Calculated properties

DFT (r2SCAN) predicts that Ni interstitial migration in cubic Y$_{2}$O$_{3}$ (path: the lowest for long-range travel, charge +2) (remark: the supercell may bias an open shell's anisotropy; not checked against measurements) has a migration barrier at a hydrostatic volume change of -1.5% of 1.283 eV, a migration barrier at a hydrostatic volume change of +1.5% of 1.174 eV, a migration barrier at +2% biaxial strain in the (001) plane in the most favourable orientation of 1.099 eV, a migration barrier at -1% strain under uniaxial stress along [110] in the most favourable orientation of 1.203 eV and a migration barrier at +1% strain under uniaxial stress along [110] in the most favourable orientation of 1.192 eV.
DFT (r2SCAN) predicts that a complex of a B-for-Ga substitution and a Be interstitial defect in α-GaN (charge +2) has a Bader charge of Ga (one atom 3.2 Å from the defect's centre) of 1.60 e, a Bader charge of Ga (one atom 3.5 Å from the defect's centre) of 1.63 e, a Bader charge of Ga (mean over 2 atoms 3.6 Å from the defect's centre) of 1.62 e and a Bader charge of N (one atom 3.9 Å from the defect's centre) of -1.61 e.
binary-encounter-Bethe (BEB) theory on G0W0 levels//ωB97X-D3(BJ) gives gaseous Si(tBu)Cl3 (name: (tert-butyl)trichlorosilane) (remark: not checked against measurements) a total electron-impact ionization cross section at 100 eV of 23.3 Å², a total electron-impact ionization cross section at 200 eV of 18.1 Å², a total electron-impact ionization cross section at 500 eV of 10.4 Å² and a total electron-impact ionization cross section at 1000 eV of 6.23 Å².
ωB97X-D3(BJ) gives gaseous CuCl(NMe3)⁻ (doublet, in loosely held pieces, anion of: chloro(trimethylamine)copper) (remark: the ion is at best metastable) a Cu-Cl distance of 2.221 Å and a Cu-N distance of 4.900 Å.
HISS predicts that a C-for-O substitution in B1 MgO (net spin 1 μB at charge +5 and 0 μB at charge +4) (remark: it has rearranged away from the named sites; one charge is never the lowest (negative U); an unsure charge correction; this method missed its lab check) has a transition level above valence band (+5/+4) of 0.64 eV and a transition level below conduction band (+5/+4) of 7.17 eV.
B3LYP-D4/C-PCM with 12 explicit outer waters predicts that the [Ga(C$_{3}$H$_{4}$N$_{2}$)$_{2}$(OH)(H$_{2}$O)$_{3}$]2+ cation in aqueous media (octahedral, singlet, ligand bound by 2 ring N, protonated at ring N ×2; ligand, in any protonation state: pyrazole) has a mean bond length from Ga to the ligand's ring N of 2.063 Å, a mean bond length from Ga to hydroxide of 1.931 Å, a mean bond length from Ga to water of 2.031 Å, a number of hydrogen bonds donated to the outer waters of 7 and a number of hydrogen bonds accepted from the outer waters of 2.
PBEsol ΔSCF on r²SCAN+rVV10 geometries predicts that an S atom (in OS; bonded to O, and to O and Ir of the surface) of reacted SOCl2 (split into ClOS (on Ir and O) and Cl (on Ir)) on p(2×2)-O/Ir(111) (0.25 ML, fcc hollow) (coverage 0.98 per nm²) (remark: other products may be lower) has a core-level S 2p3/2 binding energy (from the Fermi level, calibrated to one measured line) of 165.28 eV.
rev-vdW-DF2 gives atomic hydrogen adsorbed on the Al-terminated (110) surface of Al$_{3}$Ta with 8.6 preadsorbed CH$_{3}$ per nm² (1.4 nm² cell) (remark: an adsorbed state may be short-lived; the layer has a lower arrangement that the search missed) a shortest bond from adsorbate H to surface Ta of 1.81 Å.